DFT results

Q: What does r2SCAN+rVV10 + harmonic transition-state theory on rescaled r2SCAN geometries and vibrations give for H interstitial migration in NbAl3 [I4/mmm] (quantum tunneling not included, direction of highest diffusivity, lying in the (001) plane) (remark: not checked against measurements)?
A: The base-10 logarithm of the diffusivity D (m²/s) at 100 °C is -13.3, the base-10 logarithm of the diffusivity D (m²/s) at 400 °C is -10.0, the base-10 logarithm of the diffusivity D (m²/s) at 800 °C is -8.5, the activation energy for diffusion from the Arrhenius slope at 400 °C is 0.54 eV and the log₁₀ of the diffusivity prefactor in m²/s at 400 °C is -5.9.

Task: estimate the r2SCAN + harmonic transition-state theory result for N migration by the interstitial mechanism in IrSi [Pnma] (in the fastest direction, along [010]) (remark: not checked against measurements; reaching this path from the most stable site may cost more).
Answer: base-10 logarithm of the diffusivity D (m²/s) at 100 °C -22.8, base-10 logarithm of the diffusivity D (m²/s) at 400 °C -15.4, base-10 logarithm of the diffusivity D (m²/s) at 800 °C -12.0, activation energy for diffusion from the Arrhenius slope at 400 °C 1.23 eV and log₁₀ of the diffusivity prefactor in m²/s at 400 °C -6.3

Task: estimate the PBEsol + harmonic transition-state theory on rescaled r2SCAN geometries and vibrations result for Cl interstitial migration in Ru [P63/mmc] (fast-diffusion direction, almost isotropic) (remark: not checked against measurements; the small cell strains the interstitial, raising its energy; the small cell strains the saddle, raising its energy; most of the impurity would be trapped at vacancies, so a measured diffusivity would be lower).
Answer: base-10 logarithm of the diffusivity D (m²/s) at 100 °C -18.9, base-10 logarithm of the diffusivity D (m²/s) at 400 °C -13.3, base-10 logarithm of the diffusivity D (m²/s) at 800 °C -10.7, activation energy for diffusion from the Arrhenius slope at 400 °C 0.93 eV and log₁₀ of the diffusivity prefactor in m²/s at 400 °C -6.3

Task: estimate the RPBE + harmonic transition-state theory on rescaled r2SCAN geometries and vibrations result for F interstitial migration in Ta [Im-3m] (remark: not checked against measurements).
Answer: base-10 logarithm of the diffusivity D (m²/s) at 100 °C -12.6, base-10 logarithm of the diffusivity D (m²/s) at 400 °C -10.2, base-10 logarithm of the diffusivity D (m²/s) at 800 °C -9.1, activation energy for diffusion from the Arrhenius slope at 400 °C 0.39 eV and log₁₀ of the diffusivity prefactor in m²/s at 400 °C -7.3

Task: estimate the RPBE + harmonic transition-state theory on rescaled r2SCAN geometries and vibrations result for H migration by the interstitial mechanism in RuO2 [P42/mnm] (no tunneling, in the slowest direction, within the (001) plane) (remark: not checked against measurements; run without spin, though r2SCAN would give the crystal moments).
Answer: base-10 logarithm of the diffusivity D (m²/s) at 100 °C -22.1, base-10 logarithm of the diffusivity D (m²/s) at 400 °C -14.9, base-10 logarithm of the diffusivity D (m²/s) at 800 °C -11.6, activation energy for diffusion from the Arrhenius slope at 400 °C 1.19 eV and log₁₀ of the diffusivity prefactor in m²/s at 400 °C -6.0

Q: What does r2SCAN + harmonic transition-state theory on rescaled RPBE geometries and vibrations give for H interstitial migration in Fe [Im-3m] (ferromagnetic, quantum tunneling neglected) (remark: the same calculation in RPBE missed its lab check on activation energies; rough, as the barrier is comparable to kT; this functional tends to overestimate metals' moments)?
A: The base-10 logarithm of the diffusivity D (m²/s) at 100 °C is -7.9, the base-10 logarithm of the diffusivity D (m²/s) at 400 °C is -7.4, the base-10 logarithm of the diffusivity D (m²/s) at 800 °C is -7.2, the activation energy for diffusion from the Arrhenius slope at 400 °C is 0.09 eV and the log₁₀ of the diffusivity prefactor in m²/s at 400 °C is -6.8.

Task: estimate the PBEsol + harmonic transition-state theory on rescaled r2SCAN geometries and vibrations result for one oxygen atom introduced into the amorphous MoN structure (neglecting quantum-mechanical tunneling, mean for the set of cells) (remark: not checked against measurements; a most stable site has a host atom moved to another place, and a lower one may have been missed; an unconverged hop may be higher; mostly host atoms move at a saddle, so the prefactor is poor; leaves out a cell with no converged saddle; for H in metallic glasses such barriers are mostly above the measured ones; a learned potential made the glass; may be off by several orders of magnitude).
Answer: lg(D/(m²·s⁻¹)) at 25 °C -47.5, lg(D/(m²·s⁻¹)) at 100 °C -39.3 and lg(D/(m²·s⁻¹)) at 400 °C -24.7

Q: What does RPBE + harmonic transition-state theory on rescaled r2SCAN geometries and vibrations give for Br migration by the interstitial mechanism in CuAl2 [I4/mcm] (in the fastest direction, along [001]) (remark: not checked against measurements; the small cell strains the interstitial, raising its energy; the small cell strains the saddle, raising its energy; the whole cell distorts at a saddle, so it may depend much on the cell's size; one saddle of the network is mostly a move of host atoms, with an assumed prefactor; one hop wasn't confirmed by a DFT saddle, so a barrier may be higher; most of the impurity would be trapped at vacancies, so a measured diffusivity would be lower)?
A: The base-10 logarithm of the diffusivity D (m²/s) at 100 °C is -19.2, the base-10 logarithm of the diffusivity D (m²/s) at 400 °C is -13.3, the base-10 logarithm of the diffusivity D (m²/s) at 800 °C is -10.5, the activation energy for diffusion from the Arrhenius slope at 400 °C is 0.98 eV and the log₁₀ of the diffusivity prefactor in m²/s at 400 °C is -5.9.

Q: What does PBEsol + harmonic transition-state theory on rescaled r2SCAN geometries and vibrations give for O interstitial migration in TiB2 [P6/mmm] (along the fastest diffusion direction, in the (001) plane) (remark: not checked against measurements; most of the impurity would be trapped at vacancies, so a measured diffusivity would be lower)?
A: The base-10 logarithm of the diffusivity D (m²/s) at 100 °C is -16.9, the base-10 logarithm of the diffusivity D (m²/s) at 400 °C is -12.4, the base-10 logarithm of the diffusivity D (m²/s) at 800 °C is -10.3, the activation energy for diffusion from the Arrhenius slope at 400 °C is 0.75 eV and the log₁₀ of the diffusivity prefactor in m²/s at 400 °C is -6.7.

Q: What does RPBE + harmonic transition-state theory on rescaled r2SCAN geometries and vibrations give for F interstitial migration in Ni2Si [Pnma] (slowest direction, parallel to [100]) (remark: not checked against measurements; most of the impurity would be trapped at vacancies, so a measured diffusivity would be lower)?
A: The base-10 logarithm of the diffusivity D (m²/s) at 100 °C is -14.8, the base-10 logarithm of the diffusivity D (m²/s) at 400 °C is -11.2, the base-10 logarithm of the diffusivity D (m²/s) at 800 °C is -9.6, the activation energy for diffusion from the Arrhenius slope at 400 °C is 0.60 eV and the log₁₀ of the diffusivity prefactor in m²/s at 400 °C is -6.7.

Task: estimate the PBEsol + harmonic transition-state theory on rescaled r2SCAN geometries and vibrations result for C migration by the interstitial mechanism in TiAl [P4/mmm] (in the fastest direction, within the (001) plane) (remark: not checked against measurements; run without spin, though r2SCAN would give the crystal moments; reaching this path from the most stable site may cost more).
Answer: base-10 logarithm of the diffusivity D (m²/s) at 100 °C -39.6, base-10 logarithm of the diffusivity D (m²/s) at 400 °C -24.5, base-10 logarithm of the diffusivity D (m²/s) at 800 °C -17.3, activation energy for diffusion from the Arrhenius slope at 400 °C 2.53 eV and log₁₀ of the diffusivity prefactor in m²/s at 400 °C -5.5

Task: estimate the r2SCAN + harmonic transition-state theory result for O interstitial migration in Ni2Al3 [P-3m1] (along the fastest diffusion direction, in the (001) plane) (remark: not checked against measurements; a lower path may have been missed; reaching this path from the most stable site may cost more).
Answer: base-10 logarithm of the diffusivity D (m²/s) at 100 °C -19.4, base-10 logarithm of the diffusivity D (m²/s) at 400 °C -14.1, base-10 logarithm of the diffusivity D (m²/s) at 800 °C -11.7, activation energy for diffusion from the Arrhenius slope at 400 °C 0.88 eV and log₁₀ of the diffusivity prefactor in m²/s at 400 °C -7.5

Task: estimate the RPBE + harmonic transition-state theory on rescaled r2SCAN geometries and vibrations result for an extra O atom in amorphous Mo2C (mean over cells, no tunneling) (remark: not checked against measurements; for H in metallic glasses such barriers are mostly above the measured ones; a learned potential made the glass; may be off by several orders of magnitude).
Answer: lg(D/(m²·s⁻¹)) at 25 °C -45.6, lg(D/(m²·s⁻¹)) at 100 °C -37.8 and lg(D/(m²·s⁻¹)) at 400 °C -23.9

Q: What does RPBE + harmonic transition-state theory on rescaled r2SCAN geometries and vibrations give for F migration by the interstitial mechanism in Ti2N [P42/mnm] (in the slowest direction, within the (001) plane) (remark: not checked against measurements)?
A: The base-10 logarithm of the diffusivity D (m²/s) at 100 °C is -35.7, the base-10 logarithm of the diffusivity D (m²/s) at 400 °C is -23.1, the base-10 logarithm of the diffusivity D (m²/s) at 800 °C is -17.2, the activation energy for diffusion from the Arrhenius slope at 400 °C is 2.10 eV and the log₁₀ of the diffusivity prefactor in m²/s at 400 °C is -7.4.

Task: estimate the PBEsol + harmonic transition-state theory on rescaled r2SCAN geometries and vibrations result for C interstitial migration in Ni3Al [Pm-3m] (remark: not checked against measurements; run without spin, though r2SCAN would give the crystal moments).
Answer: base-10 logarithm of the diffusivity D (m²/s) at 100 °C -45.4, base-10 logarithm of the diffusivity D (m²/s) at 400 °C -27.5, base-10 logarithm of the diffusivity D (m²/s) at 800 °C -19.2, activation energy for diffusion from the Arrhenius slope at 400 °C 2.98 eV and log₁₀ of the diffusivity prefactor in m²/s at 400 °C -5.2

Task: estimate the RPBE + harmonic transition-state theory on rescaled r2SCAN geometries and vibrations result for B interstitial migration in Rh [Fm-3m] (remark: the same calculation in r2SCAN missed its lab check on diffusivities).
Answer: base-10 logarithm of the diffusivity D (m²/s) at 100 °C -34.4, base-10 logarithm of the diffusivity D (m²/s) at 400 °C -22.0, base-10 logarithm of the diffusivity D (m²/s) at 800 °C -16.2, activation energy for diffusion from the Arrhenius slope at 400 °C 2.06 eV and log₁₀ of the diffusivity prefactor in m²/s at 400 °C -6.6

Q: What does r2SCAN + harmonic transition-state theory give for O interstitial migration in Hf [P63/mmc] (along the slowest axis, only weakly anisotropic) (remark: this method missed its lab check on diffusivities)?
A: The base-10 logarithm of the diffusivity D (m²/s) at 100 °C is -36.4, the base-10 logarithm of the diffusivity D (m²/s) at 400 °C is -22.9, the base-10 logarithm of the diffusivity D (m²/s) at 800 °C is -16.7, the activation energy for diffusion from the Arrhenius slope at 400 °C is 2.23 eV and the log₁₀ of the diffusivity prefactor in m²/s at 400 °C is -6.2.

Q: What does r2SCAN+rVV10 + harmonic transition-state theory on rescaled r2SCAN geometries and vibrations give for Br interstitial migration in NiAl [Pm-3m] (remark: not checked against measurements; the small cell strains the interstitial, raising its energy; the small cell strains the saddle, raising its energy; most of the impurity would be trapped at vacancies, so a measured diffusivity would be lower)?
A: The base-10 logarithm of the diffusivity D (m²/s) at 100 °C is -12.2, the base-10 logarithm of the diffusivity D (m²/s) at 400 °C is -10.0, the base-10 logarithm of the diffusivity D (m²/s) at 800 °C is -8.9, the activation energy for diffusion from the Arrhenius slope at 400 °C is 0.38 eV and the log₁₀ of the diffusivity prefactor in m²/s at 400 °C is -7.2.

Task: estimate the r2SCAN + harmonic transition-state theory result for O interstitial migration in Pd [Fm-3m] (remark: this method missed its lab check on diffusivities; run without spin, though r2SCAN would give the crystal moments).
Answer: base-10 logarithm of the diffusivity D (m²/s) at 100 °C -16.7, base-10 logarithm of the diffusivity D (m²/s) at 400 °C -12.1, base-10 logarithm of the diffusivity D (m²/s) at 800 °C -9.9, activation energy for diffusion from the Arrhenius slope at 400 °C 0.77 eV and log₁₀ of the diffusivity prefactor in m²/s at 400 °C -6.3

Task: estimate the r2SCAN + harmonic transition-state theory result for Cl interstitial migration in ZrN [Fm-3m] (at the energy minimum Cl displaces one N atom and sits on its lattice site) (remark: not checked against measurements; the small cell strains the interstitial, raising its energy; the small cell strains the saddle, raising its energy; most of the impurity would be trapped at vacancies, so a measured diffusivity would be lower).
Answer: base-10 logarithm of the diffusivity D (m²/s) at 100 °C -37.0, base-10 logarithm of the diffusivity D (m²/s) at 400 °C -23.7, base-10 logarithm of the diffusivity D (m²/s) at 800 °C -17.5, activation energy for diffusion from the Arrhenius slope at 400 °C 2.21 eV and log₁₀ of the diffusivity prefactor in m²/s at 400 °C -7.1

Task: estimate the RPBE + harmonic transition-state theory on rescaled r2SCAN geometries and vibrations result for B migration by the interstitial mechanism in TiSi2 [Fddd] (with a the shortest axis and c the longest, in the fastest direction, along [010]) (remark: not checked against measurements).
Answer: base-10 logarithm of the diffusivity D (m²/s) at 100 °C -27.4, base-10 logarithm of the diffusivity D (m²/s) at 400 °C -17.8, base-10 logarithm of the diffusivity D (m²/s) at 800 °C -13.4, activation energy for diffusion from the Arrhenius slope at 400 °C 1.60 eV and log₁₀ of the diffusivity prefactor in m²/s at 400 °C -5.8

Task: estimate the r2SCAN+rVV10 + harmonic transition-state theory on rescaled r2SCAN geometries and vibrations result for H interstitial migration in W2C [P-31m] (slowest axis [001], without tunneling correction) (remark: not checked against measurements; most of the impurity would be trapped at vacancies, so a measured diffusivity would be lower; reaching this path from the most stable site may cost more).
Answer: base-10 logarithm of the diffusivity D (m²/s) at 100 °C -20.7, base-10 logarithm of the diffusivity D (m²/s) at 400 °C -14.3, base-10 logarithm of the diffusivity D (m²/s) at 800 °C -11.5, activation energy for diffusion from the Arrhenius slope at 400 °C 1.03 eV and log₁₀ of the diffusivity prefactor in m²/s at 400 °C -6.6

Q: What does RPBE + harmonic transition-state theory on rescaled r2SCAN geometries and vibrations give for O migration by the interstitial mechanism in Al3Sc [Pm-3m] (remark: not checked against measurements)?
A: The base-10 logarithm of the diffusivity D (m²/s) at 100 °C is -12.9, the base-10 logarithm of the diffusivity D (m²/s) at 400 °C is -10.0, the base-10 logarithm of the diffusivity D (m²/s) at 800 °C is -8.6, the activation energy for diffusion from the Arrhenius slope at 400 °C is 0.48 eV and the log₁₀ of the diffusivity prefactor in m²/s at 400 °C is -6.4.

Q: What does RPBE + harmonic transition-state theory on rescaled r2SCAN geometries and vibrations give for O interstitial migration in Ta2N [P-31m] (along the fastest diffusion direction, in the (001) plane) (remark: not checked against measurements)?
A: The base-10 logarithm of the diffusivity D (m²/s) at 100 °C is -21.9, the base-10 logarithm of the diffusivity D (m²/s) at 400 °C is -15.1, the base-10 logarithm of the diffusivity D (m²/s) at 800 °C is -11.9, the activation energy for diffusion from the Arrhenius slope at 400 °C is 1.13 eV and the log₁₀ of the diffusivity prefactor in m²/s at 400 °C is -6.7.

Q: What does PBEsol + harmonic transition-state theory on rescaled r2SCAN geometries and vibrations give for C interstitial migration in Mo [Im-3m] (remark: the same calculation in r2SCAN missed its lab check on diffusivities)?
A: The base-10 logarithm of the diffusivity D (m²/s) at 100 °C is -25.1, the base-10 logarithm of the diffusivity D (m²/s) at 400 °C is -16.8, the base-10 logarithm of the diffusivity D (m²/s) at 800 °C is -13.0, the activation energy for diffusion from the Arrhenius slope at 400 °C is 1.37 eV and the log₁₀ of the diffusivity prefactor in m²/s at 400 °C is -6.6.

Task: estimate the r2SCAN+rVV10 + harmonic transition-state theory on rescaled r2SCAN geometries and vibrations result for P interstitial migration in W [Im-3m] (remark: not checked against measurements; the barrier differs much at the rougher settings that chose the path; most of the impurity would be trapped at vacancies, so a measured diffusivity would be lower).
Answer: base-10 logarithm of the diffusivity D (m²/s) at 100 °C -12.7, base-10 logarithm of the diffusivity D (m²/s) at 400 °C -10.3, base-10 logarithm of the diffusivity D (m²/s) at 800 °C -9.2, activation energy for diffusion from the Arrhenius slope at 400 °C 0.40 eV and log₁₀ of the diffusivity prefactor in m²/s at 400 °C -7.3

Task: estimate the r2SCAN+rVV10 + harmonic transition-state theory on rescaled r2SCAN geometries and vibrations result for H interstitial migration in Al [Fm-3m] (quantum tunnelling not included) (remark: the same calculation in r2SCAN missed its lab check on activation energies).
Answer: base-10 logarithm of the diffusivity D (m²/s) at 100 °C -9.1, base-10 logarithm of the diffusivity D (m²/s) at 400 °C -7.9, base-10 logarithm of the diffusivity D (m²/s) at 800 °C -7.4, activation energy for diffusion from the Arrhenius slope at 400 °C 0.19 eV and log₁₀ of the diffusivity prefactor in m²/s at 400 °C -6.5

Q: What does RPBE + harmonic transition-state theory on rescaled r2SCAN geometries and vibrations give for S interstitial migration in NiSi [Pnma] (parallel to [010], the direction of highest diffusivity, at equilibrium S replaces one Ni and pushes it off its site) (remark: not checked against measurements; the small cell strains the saddle, raising its energy; the barrier within one plane is at rougher settings; one saddle of the network is mostly a move of host atoms, with an assumed prefactor; an unconverged hop may be higher; a lower path may have been missed; most of the impurity would be trapped at vacancies, so a measured diffusivity would be lower)?
A: The base-10 logarithm of the diffusivity D (m²/s) at 100 °C is -23.1, the base-10 logarithm of the diffusivity D (m²/s) at 400 °C is -15.9, the base-10 logarithm of the diffusivity D (m²/s) at 800 °C is -12.6, the activation energy for diffusion from the Arrhenius slope at 400 °C is 1.19 eV and the log₁₀ of the diffusivity prefactor in m²/s at 400 °C is -7.0.

Task: estimate the PBEsol + harmonic transition-state theory on rescaled r2SCAN geometries and vibrations result for F migration by the interstitial mechanism in IrO2 [P42/mnm] (in the fastest direction, along [001]) (remark: not checked against measurements; most of the impurity would be trapped at vacancies, so a measured diffusivity would be lower).
Answer: base-10 logarithm of the diffusivity D (m²/s) at 100 °C -10.4, base-10 logarithm of the diffusivity D (m²/s) at 400 °C -8.5, base-10 logarithm of the diffusivity D (m²/s) at 800 °C -7.6, activation energy for diffusion from the Arrhenius slope at 400 °C 0.31 eV and log₁₀ of the diffusivity prefactor in m²/s at 400 °C -6.2

Task: estimate the PBEsol + harmonic transition-state theory on rescaled r2SCAN geometries and vibrations result for B interstitial migration in Cu [Fm-3m] (remark: the same calculation in r2SCAN missed its lab check on diffusivities; most of the impurity would be trapped at vacancies, so a measured diffusivity would be lower).
Answer: base-10 logarithm of the diffusivity D (m²/s) at 100 °C -18.6, base-10 logarithm of the diffusivity D (m²/s) at 400 °C -12.8, base-10 logarithm of the diffusivity D (m²/s) at 800 °C -10.2, activation energy for diffusion from the Arrhenius slope at 400 °C 0.96 eV and log₁₀ of the diffusivity prefactor in m²/s at 400 °C -5.6

Task: estimate the r2SCAN+rVV10 + harmonic transition-state theory on rescaled r2SCAN geometries and vibrations result for F interstitial migration in RuAl [Pm-3m] (remark: not checked against measurements; rough, as the barrier is comparable to kT; most of the impurity would be trapped at vacancies, so a measured diffusivity would be lower).
Answer: base-10 logarithm of the diffusivity D (m²/s) at 100 °C -8.5, base-10 logarithm of the diffusivity D (m²/s) at 400 °C -8.0, base-10 logarithm of the diffusivity D (m²/s) at 800 °C -7.7, activation energy for diffusion from the Arrhenius slope at 400 °C 0.09 eV and log₁₀ of the diffusivity prefactor in m²/s at 400 °C -7.3

Q: What does PBEsol + harmonic transition-state theory on rescaled r2SCAN geometries and vibrations give for B migration by the interstitial mechanism in Ni3Si [Pm-3m] (remark: not checked against measurements; most of the impurity would be trapped at vacancies, so a measured diffusivity would be lower)?
A: The base-10 logarithm of the diffusivity D (m²/s) at 100 °C is -25.9, the base-10 logarithm of the diffusivity D (m²/s) at 400 °C is -16.7, the base-10 logarithm of the diffusivity D (m²/s) at 800 °C is -12.4, the activation energy for diffusion from the Arrhenius slope at 400 °C is 1.53 eV and the log₁₀ of the diffusivity prefactor in m²/s at 400 °C is -5.3.